Q: What does BLYP give for platinum on the palladium site in CoPdO2 delafossite (25% Pt-doped)?
A: The density of states within about 0.4 eV of the Fermi level is 0.293 states/eV per atom.

Task: estimate the DFT (LDA) result for V5Al4 (space group I4/mmm).
Answer: calculated band gap 0.00 eV

Q: What does DFT (LDA) give for a sheet of WMo2O8 (space group P-3m1) (1 layer)?
A: The density of states within about 0.2 eV of the Fermi level is 0.243 states/eV per atom.

Q: What does vdW-DF3-opt2 give for Ti3Hf3Ge2Si(10-10) surface (space group P-62m) (6.0 Å thick) (remark: doubtful: it includes the strain energy of another functional's geometry)?
A: The surface energy is 2.45 J/m2.